DFT results

formula; space group; functional; result
Na2Se2O7; P-1; r2SCAN + SOC; "valence-band spin splitting 0.00 meV; linear-in-k valence-band spin-splitting parameter 0.00 eV Å; spin splitting ΔCB 0.00 meV; conduction-band spin-splitting coefficient α 0.00 eV Å"
Ag2ZnP2O7; P42/mnm; r2SCAN + SOC; "valence-band spin splitting 0.00 meV; linear-in-k valence-band spin-splitting parameter 0.00 eV Å; spin splitting ΔCB 0.00 meV; conduction-band spin-splitting coefficient α 0.00 eV Å"
Tl3Bi2SbSe6; C2/m; r2SCAN + SOC; "valence-band spin splitting 0.00 meV; linear-in-k valence-band spin-splitting parameter 0.00 eV Å; spin splitting ΔCB 0.00 meV; conduction-band spin-splitting coefficient α 0.00 eV Å"
SrGe2Br6; P21/c; r2SCAN + SOC; "valence-band spin splitting 0.00 meV; linear-in-k valence-band spin-splitting parameter 0.00 eV Å; spin splitting ΔCB 0.00 meV; conduction-band spin-splitting coefficient α 0.00 eV Å"
KB5O7(OH)2·H2O; P21/c; r2SCAN + SOC; "valence-band spin splitting 0.00 meV; linear-in-k valence-band spin-splitting parameter 0.00 eV Å; spin splitting ΔCB 0.00 meV; conduction-band spin-splitting coefficient α 0.00 eV Å"
LaAg2BiO2Se2; P4mm; r2SCAN + SOC; "valence-band spin splitting 0.00 meV; spin splitting ΔCB 21 meV; conduction-band spin-splitting coefficient α 0.66 eV Å"
Li3PaSe4; P2/c; r2SCAN + SOC; "valence-band spin splitting 0.00 meV; linear-in-k valence-band spin-splitting parameter 0.00 eV Å; spin splitting ΔCB 0.00 meV; conduction-band spin-splitting coefficient α 0.00 eV Å"
C6H10N4O8S2Zn; P-1; r2SCAN + SOC; "valence-band spin splitting 0.00 meV; linear-in-k valence-band spin-splitting parameter 0.00 eV Å; spin splitting ΔCB 0.00 meV; conduction-band spin-splitting coefficient α 0.00 eV Å"
Rb2NiF6; Fm-3m; r2SCAN + SOC; "valence-band spin splitting 0.00 meV; linear-in-k valence-band spin-splitting parameter 0.00 eV Å; spin splitting ΔCB 0.00 meV; conduction-band spin-splitting coefficient α 0.00 eV Å"
C5H9N3; P212121; r2SCAN + SOC; "valence-band spin splitting 0.00 meV; spin splitting ΔCB 0.00 meV"
Se2S; P1; r2SCAN + SOC; "valence-band spin splitting 99 meV; spin splitting ΔCB 33 meV"
LiYAuAl; F-43m; r2SCAN + SOC; "valence-band spin splitting 35 meV; spin splitting ΔCB 0.00 meV; conduction-band spin-splitting coefficient α 0.06 eV Å"
Rb2MgHf2O6; R-3; r2SCAN + SOC; "valence-band spin splitting 0.00 meV; linear-in-k valence-band spin-splitting parameter 0.00 eV Å; spin splitting ΔCB 0.00 meV; conduction-band spin-splitting coefficient α 0.00 eV Å"
CsNaZrSe3; Cmcm; r2SCAN + SOC; "valence-band spin splitting 0.00 meV; linear-in-k valence-band spin-splitting parameter 0.00 eV Å; spin splitting ΔCB 0.00 meV; conduction-band spin-splitting coefficient α 0.00 eV Å"
BiTeO4F; C2/m; r2SCAN + SOC; "valence-band spin splitting 0.00 meV; linear-in-k valence-band spin-splitting parameter 0.00 eV Å; spin splitting ΔCB 0.00 meV; conduction-band spin-splitting coefficient α 0.00 eV Å"
FrCeCl5; Immm; r2SCAN + SOC; "valence-band spin splitting 0.00 meV; linear-in-k valence-band spin-splitting parameter 0.00 eV Å; spin splitting ΔCB 0.00 meV; conduction-band spin-splitting coefficient α 0.00 eV Å"
LiScGa2Cl6; P21/c; r2SCAN + SOC; "valence-band spin splitting 0.00 meV; linear-in-k valence-band spin-splitting parameter 0.00 eV Å; spin splitting ΔCB 0.00 meV; conduction-band spin-splitting coefficient α 0.00 eV Å"
SrTe3S6; Cmc21; r2SCAN + SOC; "valence-band spin splitting 38 meV; spin splitting ΔCB 160 meV"
AcSI; R-3m; r2SCAN + SOC; "valence-band spin splitting 0.00 meV; linear-in-k valence-band spin-splitting parameter 0.00 eV Å; spin splitting ΔCB 0.00 meV; conduction-band spin-splitting coefficient α 0.00 eV Å"
TlHIBr; R3m; r2SCAN + SOC; "valence-band spin splitting 260 meV; spin splitting ΔCB 7 meV; conduction-band spin-splitting coefficient α 0.21 eV Å"
LaHBrCl; R3m; r2SCAN + SOC; "valence-band spin splitting 130 meV; spin splitting ΔCB 14 meV"
CsLiCeBr6; P-31c; r2SCAN + SOC; "valence-band spin splitting 0.00 meV; linear-in-k valence-band spin-splitting parameter 0.00 eV Å; spin splitting ΔCB 0.00 meV; conduction-band spin-splitting coefficient α 0.00 eV Å"
KReF8; P4/nmm; r2SCAN + SOC; "valence-band spin splitting 0.00 meV; linear-in-k valence-band spin-splitting parameter 0.00 eV Å; spin splitting ΔCB 0.00 meV; conduction-band spin-splitting coefficient α 0.00 eV Å"
Cs2SrV2O7; C2/c; r2SCAN + SOC; "valence-band spin splitting 0.00 meV; linear-in-k valence-band spin-splitting parameter 0.00 eV Å; spin splitting ΔCB 0.00 meV; conduction-band spin-splitting coefficient α 0.00 eV Å"